Calculated properties

An O atom (bonded to 2 In, 1 Ga and 1 Zn; 3.53 Å from the defect) at an O vacancy holding one H (charge -1; as H on metal; the missing O was bonded to 2 In and 1 Ga; nearest metals In at 1.4 Å, In at 2.1 Å, Ga at 2.7 Å, Ga at 3.2 Å and Zn at 3.2 Å) in low-density amorphous InGaZnO4 (5.53 g/cm³) was studied in HSE06 on r2SCAN geometries (remark: such values missed their lab check; a learned potential made the glass; it may ionize in a larger cell; metals trap two of the electrons, and in HSE06 such forms are almost never as stable as charge +1), where its quadrupole coupling C_Q of ¹⁷O equals -3.02 MHz. Mn/GaN(10-10) (single adatom, bare surface) (unreacted with the surface) was studied in r2SCAN+rVV10 (remark: this method missed its lab check), where its binding energy against the free atom (positive if bound) equals 2.51 eV. Within optB88-vdW//r2SCAN+rVV10, the reaction O-H* + Ru(EtCp)2 → O-Ru(EtCp)* + EtCpH (Ru(EtCp)2 = bis(ethylcyclopentadienyl)ruthenium) at a full inhibitor layer of 3-hexyne (bound by hexyne + H* → C6H11*; 2.7 per nm²) on amorphous TiO2 surface with an OH density of 4.1 nm⁻² (1.46 nm² cell) (remark: not checked against measurements; one patch of a glass that a learned potential made; the separated products may be too high) is found to have a reaction energy (from the separated reactants to the separated products) of 1.84 eV. The reaction SiMe2(tBu)(NMe2) → C8H20NSi* + H* (by C-H scission; SiMe2(tBu)(NMe2) = (tert-butyl)(dimethylamino)dimethylsilane) on pristine Ru(0001) (1.01 nm² cell) was studied in optB88-vdW//r2SCAN+rVV10 (remark: not checked against measurements), where its reaction energy (from the separated reactants to the adsorbed products, with the surface annealed) equals -1.65 eV. one Al atom on free-standing monolayer h-BN with a single B vacancy, at 6% biaxial tension was studied in rev-vdW-DF2 on r2SCAN+rVV10 geometries (remark: the same calculation in r2SCAN+rVV10 missed its lab check), where its binding energy (at its deepest site, against the free atom, positive if bound) equals 11.87 eV and its energy relative to an adatom on the pristine sheet (at its deepest site) equals -11.38 eV. Within DFT (r2SCAN), the fluorine interstitial in monoclinic HfO2 (P2_1/c) (net spin 1 μB at charge 0 and 0 μB at charge -1, in a metastable form at charge 0) (remark: the host also self-traps holes; from an extrapolated curve; such barriers missed their lab check, and real ones can be far lower) is found to have a classical capture barrier from the configuration-coordinate curves (hole capture at charge -1) of 0.09 eV and a Marcus capture barrier (hole capture at charge -1) of 0.11 eV. Within r2SCAN+rVV10, rutile TiO2 with 1 Ti replaced by Mg and 1 oxygen vacancy in a supercell of 8 formula units (lowest arrangement found, (110) film at +2% biaxial strain, space group P1) (remark: not checked against measurements; for one orientation of the dopants) is found to have a share of O in the valence band edge of 0.97, a share of Ti in the conduction band edge of 0.95 and a share of O in the conduction band edge of 0.05. Within RPBE, the Σ3 (112) symmetric tilt grain boundary about the [1-10] axis in CsCl-type RuAl, with W substituting for Al (1.15 solute atoms per nm²) (remark: not checked against measurements) is found to have a segregation energy from the same sort of site in bulk RuAl (negative if bound) (most stable site) of -0.30 eV.